Calculated properties

elemental silicon (Si), B interstitial, charge state -1, free-carrier scattering neglected, defect concentration 1 × 10²⁰ cm⁻³
functional: PBEsol (partly with r2SCAN force constants) + T-matrix and Boltzmann transport
remark: the same calculation in r2SCAN missed its lab check on dopants that give free carriers; rough, as its electronic state depends on the k-points; sensitive to a small gap between the defect's levels
average rate of phonon scattering by defects at 1 THz from bond-stiffness changes alone: 0.63 ns⁻¹
average rate of phonon scattering by defects at 1.5 THz from bond-stiffness changes alone: 4.6 ns⁻¹
average rate of phonon scattering by defects at 2 THz from bond-stiffness changes alone: 31 ns⁻¹
average rate of phonon scattering by defects at 3 THz from bond-stiffness changes alone: 110 ns⁻¹
average rate of phonon scattering by defects at 4 THz from bond-stiffness changes alone: 120 ns⁻¹
average rate of phonon scattering by defects at 6 THz from bond-stiffness changes alone: 120 ns⁻¹

gallium monoarsenide (GaAs), P interstitial, charge state -1, free-carrier scattering neglected, defect concentration 1 × 10²⁰ cm⁻³
functional: HSE06 (partly with r2SCAN force constants) + T-matrix and Boltzmann transport
remark: the same calculation in r2SCAN missed its lab check on dopants that give free carriers; the defect's scattering is probably a little low; from a small supercell, whose images affect the defect strongly
average rate of phonon scattering by defects at 0.5 THz from bond-stiffness changes alone: 0.14 ns⁻¹
average rate of phonon scattering by defects at 1 THz from bond-stiffness changes alone: 3.6 ns⁻¹
average rate of phonon scattering by defects at 1.5 THz from bond-stiffness changes alone: 54 ns⁻¹
average rate of phonon scattering by defects at 2 THz from bond-stiffness changes alone: 88 ns⁻¹
average rate of phonon scattering by defects at 3 THz from bond-stiffness changes alone: 64 ns⁻¹
average rate of phonon scattering by defects at 4 THz from bond-stiffness changes alone: 47 ns⁻¹

zinc monoxide (ZnO), substitutional N impurity at the O site, neutral charge state, 1 unpaired electron, defect concentration 1 × 10²⁰ cm⁻³
functional: PBEsol (partly with r2SCAN force constants) + T-matrix and Boltzmann transport
remark: the same calculation in r2SCAN missed its lab check; leaves out scattering by the defect's spin or reorientation; the change in the bonds probably reaches beyond the atoms calculated; the longest shear waves are probably too slow; sensitive to a small gap between the defect's levels
average rate of phonon scattering by defects at 0.5 THz from bond-stiffness changes alone: 0.015 ns⁻¹
average rate of phonon scattering by defects at 1 THz from bond-stiffness changes alone: 0.26 ns⁻¹

zinc monoselenide (ZnSe), substitutional F impurity at the Se site, q = +1, F relaxed off-site, no electron–phonon scattering, defect density 1e20 cm⁻³
functional: HSE06 (partly with r2SCAN force constants) + T-matrix and Boltzmann transport
remark: the same calculation in r2SCAN missed its lab check on dopants that give free carriers; the defect's scattering is probably a little low
average rate of phonon scattering by defects at 0.5 THz from bond-stiffness changes alone: 0.53 ns⁻¹
average rate of phonon scattering by defects at 1 THz from bond-stiffness changes alone: 38 ns⁻¹
average rate of phonon scattering by defects at 1.5 THz from bond-stiffness changes alone: 81 ns⁻¹
average rate of phonon scattering by defects at 2 THz from bond-stiffness changes alone: 58 ns⁻¹
average rate of phonon scattering by defects at 3 THz from bond-stiffness changes alone: 66 ns⁻¹

germanium (Ge), Te substitutional, defect conc. 1E20/cm³, charge 0
functional: HSE06 (partly with r2SCAN force constants) + T-matrix and Boltzmann transport
remark: the same calculation in r2SCAN missed its lab check; from a small supercell, whose images affect the defect strongly; the force constants are rough
average rate of phonon scattering by defects at 0.5 THz from bond-stiffness changes alone: 0.076 ns⁻¹
average rate of phonon scattering by defects at 1 THz from bond-stiffness changes alone: 1.4 ns⁻¹
average rate of phonon scattering by defects at 1.5 THz from bond-stiffness changes alone: 10 ns⁻¹
average rate of phonon scattering by defects at 2 THz from bond-stiffness changes alone: 50 ns⁻¹
average rate of phonon scattering by defects at 3 THz from bond-stiffness changes alone: 29 ns⁻¹
average rate of phonon scattering by defects at 4 THz from bond-stiffness changes alone: 14 ns⁻¹